Calculated properties

A metal with a share of the trapped electrons at interstitial H (charge -1; with two electrons trapped on metals) in low-density a-InGaZnO4 model with ρ = 4.75 g·cm⁻³ was studied in r2SCAN ΔSCF (remark: not checked against measurements; a learned potential made the glass; most sites may ionize in a larger cell; some sites include a lasting rearrangement of the glass; most sites are probably less stable than at charge +1), where its site-to-site variation (1σ) in the Zn 2p core-level shift across the 7 sites where the atom in question is Zn equals 0.24 eV. The nearest metal to an H on metal at an O vacancy holding one H (charge -1; with two electrons trapped on metals) in amorphous In-Ga-Zn oxide (In:Ga:Zn = 3:1:2) was studied in HSE06 ΔSCF on r2SCAN geometries (remark: not checked against measurements; a learned potential made the glass; some sites may ionize in a larger cell; most sites are probably less stable than at charge +1), where its site-to-site variation (1σ) in the Zn 2p core-level shift across the 4 sites where the atom in question is Zn equals 0.16 eV. The nearest metal to an H on metal at interstitial H (charge -1) in amorphous Ga-Zn oxide (Ga:Zn = 1:5) was studied in LAK ΔSCF on r2SCAN geometries (remark: not checked against measurements; a learned potential made the glass; some sites include a lasting rearrangement of the glass; most sites probably have a lower form), where its site-to-site variation (1σ) in the Zn 2p core-level shift across the 7 sites where the atom in question is Zn equals 0.21 eV. The metal atom (of those within 4 Å) whose 1s level changes most at an O vacancy (charge +2) in amorphous 2:1:3 indium-gallium-zinc oxide was studied in LAK ΔSCF on r2SCAN geometries (remark: not checked against measurements; a learned potential made the glass; some sites include a lasting rearrangement of the glass), where its site-to-site variation (1σ) in the Zn 2p core-level shift across the 4 sites where the atom in question is Zn equals 0.45 eV. The metal atom (of those within 4 Å) whose 1s level changes most at interstitial H (charge +1) in In-Zn-O in the amorphous phase (In:Zn at. ratio 1:5) was studied in LAK ΔSCF on r2SCAN geometries (remark: not checked against measurements; a learned potential made the glass; most sites include a lasting rearrangement of the glass), where its site-to-site variation (1σ) in the Zn 2p core-level shift across the 7 sites where the atom in question is Zn equals 0.23 eV. Within LAK ΔSCF on r2SCAN geometries, the nearest metal to an H on metal at interstitial H (charge -1) in In-Zn-O in the amorphous phase (In:Zn at. ratio 1:2) (remark: not checked against measurements; a learned potential made the glass; some sites may ionize in a larger cell; some sites aren't minima in HSE06; some sites include a lasting rearrangement of the glass; most sites probably have a lower form) is found to have a site-to-site variation (1σ) in the Zn 2p core-level shift across the 7 sites where the atom in question is Zn of 0.25 eV. Within r2SCAN ΔSCF, the nearest metal to an H on metal at an O vacancy holding one H (charge +1) in In-Zn-O in the amorphous phase (In:Zn at. ratio 1:3) (remark: not checked against measurements; a learned potential made the glass; some sites aren't minima in HSE06; some sites include a lasting rearrangement of the glass) is found to have a site-to-site variation (1σ) in the Zn 2p core-level shift across the 12 sites where the atom in question is Zn of 0.25 eV. Within r2SCAN ΔSCF, the nearest metal to an H on metal at an O vacancy holding one H (charge +1) in amorphous 2:1:2 indium-gallium-zinc oxide (remark: not checked against measurements; a learned potential made the glass; some sites include a lasting rearrangement of the glass) is found to have a site-to-site variation (1σ) in the Zn 2p core-level shift across the 4 sites where the atom in question is Zn of 0.28 eV. The nearest metal to an H on metal at an O vacancy holding one H (charge -1; with two electrons trapped on metals) in amorphous 1:3:6 indium-gallium-zinc oxide was studied in r2SCAN ΔSCF (remark: not checked against measurements; a learned potential made the glass; some sites may ionize in a larger cell; some sites include a lasting rearrangement of the glass; most sites are probably less stable than at charge +1), where its site-to-site variation (1σ) in the Zn 2p core-level shift across the 4 sites where the atom in question is Zn equals 0.14 eV. The metal atom (of those within 4 Å) whose 1s level changes most at an O vacancy (charge +2) in Ga-Zn-O in the amorphous phase (Ga:Zn at. ratio 1:1) was studied in HSE06 ΔSCF on r2SCAN geometries (remark: not checked against measurements; a learned potential made the glass; some sites include a lasting rearrangement of the glass), where its site-to-site variation (1σ) in the Zn 2p core-level shift across the 6 sites where the atom in question is Zn equals 0.48 eV. Within LAK ΔSCF on r2SCAN geometries, the nearest metal to an H on metal at an O vacancy holding one H (charge -1; with two electrons trapped on metals) in amorphous 1:1:2 indium-gallium-zinc oxide (remark: not checked against measurements; a learned potential made the glass; most sites may ionize in a larger cell; most sites include a lasting rearrangement of the glass; most sites are probably less stable than at charge +1) is found to have a site-to-site variation (1σ) in the Zn 2p core-level shift across the 7 sites where the atom in question is Zn of 0.33 eV. A metal with a share of the trapped electrons at interstitial H (charge -1; with two electrons trapped on metals) in amorphous 1:1:4 indium-gallium-zinc oxide was studied in r2SCAN ΔSCF (remark: not checked against measurements; a learned potential made the glass; most sites may ionize in a larger cell; some sites include a lasting rearrangement of the glass; most sites are probably less stable than at charge +1), where its site-to-site variation (1σ) in the Zn 2p core-level shift across the 9 sites where the atom in question is Zn equals 0.24 eV. The metal atom (of those within 4 Å) whose 1s level changes most at interstitial H (charge +1) in amorphous 10:1:1 indium-gallium-zinc oxide was studied in LAK ΔSCF on r2SCAN geometries (remark: not checked against measurements; a learned potential made the glass), where its site-to-site variation (1σ) in the Zn 2p core-level shift across the 5 sites where the atom in question is Zn equals 0.17 eV. The nearest metal to an H on metal at interstitial H (charge -1) in Ga-Zn-O in the amorphous phase (Ga:Zn at. ratio 1:2) was studied in LAK ΔSCF on r2SCAN geometries (remark: not checked against measurements; a learned potential made the glass; some sites include a lasting rearrangement of the glass; most sites probably have a lower form), where its site-to-site variation (1σ) in the Zn 2p core-level shift across the 6 sites where the atom in question is Zn equals 0.36 eV.